1. a Si vacancy near the interface of HfO2/SiO2 on Si0.75Ge0.25(001) strained to Si, 4.5 Å into the Si0.75Ge0.25 from interface 4, the lower (001) face of Si0.75Ge0.25 against SiO2, at a site bonded to 1 Ge + 3 Si: HISS (remark: one site in one model; one charge is only metastable; includes a wider rearrangement of the stack; not converged with the cell's size; the same calculation in HSE06 missed its lab check) trap energy E_T − E_V for the +2/+1 transition, with respect to the Si0.75Ge0.25 valence band -0.30 eV
2. N on Si's site near the interface of pseudomorphic Si0.75Ge0.25 on Si(001), 0.3 Å into the Si from interface 1, at a site bonded to 4 Si: HISS (remark: one site in one model; the same calculation in HSE06 missed its lab check) trap energy E_T − E_V for the +1/0 transition, with respect to the Si0.75Ge0.25 valence band 0.15 eV, trap energy E_T − E_V for the 0/-1 transition, with respect to the Si0.75Ge0.25 valence band 0.91 eV
3. Sn on Si's site near the interface of SiO2 on Si0.75Ge0.25(001) strained to Si, 1.1 Å into the amorphous SiO2 from interface 1, at a site bonded to 4 O: DFT-HSE06 (remark: one site in one model; one charge is only metastable; this method missed its lab check) trap energy E_T − E_V for the 0/-1 transition, with respect to the Si0.75Ge0.25 valence band 1.86 eV, E_CBM(Si0.75Ge0.25) − ε(0/-1) -0.94 eV, 0/-1 CTL referenced to the VBM of amorphous SiO2 5.67 eV, E_c − E(0/-1), amorphous SiO2 1.80 eV, trap energy E_T − E_V for the 0/-2 transition, with respect to the Si0.75Ge0.25 valence band 1.24 eV, E_CBM(Si0.75Ge0.25) − ε(0/-2) -0.33 eV